DFT results

HISS gives a regular Si-Si bond near the interface of nitrided SiO2 on Si(001) (1.2 Å into the Si from interface 1, total charge 0, reaction: Si-Si + H2 → Si-H + H-Si) (remark: one path at one site in one model; not checked against measurements) a forward barrier of 2.38 eV, a reverse barrier of 1.47 eV and a reaction energy (final less initial state) of 0.91 eV.
HISS predicts that a Ga dangling bond (backed by two As and one O) near the interface of Al2O3 on cation-terminated In0.5Ga0.5As(001) (0.5 Å into the In0.5Ga0.5As from interface 2, the lower cation-terminated (001) face of In0.5Ga0.5As against Al2O3, total charge +1, reaction: Ga-H + H on an anion → bare Ga + H2) (remark: one path at one site in one model; not checked against measurements) has a forward barrier of 1.06 eV, a reverse barrier of 0.34 eV and a reaction energy (final less initial state) of 0.72 eV.
DFT (r2SCAN) gives O-vacancy defect near the interface of an amorphous Al₂O₃ film on amorphous InGaZnO₄ (0.2 Å into the amorphous InGaZnO4 from interface 1, total charge +1, reaction: H in the O vacancy → the vacancy + H on a nearby anion) (remark: one path at one site in one model; not checked against measurements) a forward barrier of 1.61 eV.
LC-ωPBE predicts that the Si dangling bond with one Ge, one O and one Si neighbour near the interface of HfO₂/SiO₂ on (001)-oriented Si₀.₇₅Ge₀.₂₅ strained to Si (0.6 Å into the Si0.75Ge0.25 from interface 1, the upper (001) face of Si0.75Ge0.25 against SiO2, total charge 0, reaction: Si• + HF → Si-F + H) (remark: one path at one site in one model; the released atom ends up bonded, not free; an end point may not be fully relaxed; the reactants have a lower arrangement; not checked against measurements) has a forward barrier of 1.36 eV and a reaction energy (final less initial state) of -0.81 eV.
HISS gives an O vacancy near the interface of amorphous SiO2 on amorphous InGaZnO4 (model 2) (0.5 Å into the amorphous InGaZnO4 from interface 1, total charge +2, reaction: H in the O vacancy + H on a nearby anion → the vacancy + H2) (remark: one path at one site in one model; an end point may not be fully relaxed; the reactants have a lower arrangement; not checked against measurements) a forward barrier of 1.02 eV and a reaction energy (final less initial state) of 0.14 eV.
DFT (r2SCAN) gives regular O atom near the a-Al₂O₃/a-InGa₃Zn₂O₈ interface (3.9 Å into the amorphous InGa3Zn2O8 from interface 2, total charge +1, reaction: O-H → H on another O, sought towards the channel's middle) (remark: one path at one site in one model; not checked against measurements) a forward barrier of 0.18 eV, a reverse barrier of 0.85 eV and a reaction energy (final less initial state) of -0.67 eV.
DFT (r2SCAN) predicts that regular O atom near the a-HfO₂/a-In₃GaZn₂O₈ interface (3.9 Å into the amorphous In3GaZn2O8 from interface 2, total charge +1, reaction: O-H → H on another O, sought towards the channel's middle) (remark: one path at one site in one model; not checked against measurements) has a forward barrier of 0.18 eV.
r2SCAN+rVV10 predicts that an N dangling bond (backed by three Ga) near the interface of SiO2 on the polar faces of GaN (0.8 Å into the GaN from interface 2, the N face, (000-1), of GaN against SiO2, total charge 0, reaction: N• + H2 → N-H + H) (remark: one path at one site in one model; a higher saddle may be missing; not checked against measurements) has a forward barrier of 0.60 eV and a reverse barrier of 0.95 eV.
r2SCAN+rVV10 gives a Ge dangling bond (O_3≡Ge•) near the nitrided GeO₂/Ge(001) interface (5.1 Å into the amorphous GeO2 from interface 1, total charge 0, reaction: Ge• + H2 → Ge-H + H) (remark: one path at one site in one model; a doubtful saddle; no saddle lies above both ends; not checked against measurements) a forward barrier of 0.96 eV.
DFT (r2SCAN) predicts that a Si dangling bond (backed by two Si and one Ge) near the interface of SiO2 on Si0.5Ge0.5(001) strained to Si (0.8 Å into the Si0.5Ge0.5 from interface 2, total charge 0, reaction: Si• + H2O → Si-OH + H) (remark: one path at one site in one model; the released atom ends up bonded, not free; not checked against measurements) has a forward barrier of 1.04 eV, a reverse barrier of 1.65 eV and a reaction energy (final less initial state) of -0.60 eV.
HISS predicts that an O vacancy near the interface of amorphous HfO2 on amorphous InGaZnO4 (0.5 Å into the amorphous InGaZnO4 from interface 2, total charge +2, reaction: H in the O vacancy + H on a nearby anion → the vacancy + H2) (remark: one path at one site in one model; the reactants have a lower arrangement; not checked against measurements) has a forward barrier of 0.70 eV and a reaction energy (final less initial state) of 0.42 eV.
RPBE gives a regular Al-O bond near the interface of amorphous Al2O3 on amorphous In3GaZn2O8 (0.1 Å into the amorphous In3GaZn2O8 from interface 1, total charge 0, reaction: Al-O + H2 → Al-H + H-O) (remark: one path at one site in one model; not checked against measurements) a forward barrier of 1.87 eV, a reverse barrier of 1.01 eV and a reaction energy (final less initial state) of 0.86 eV.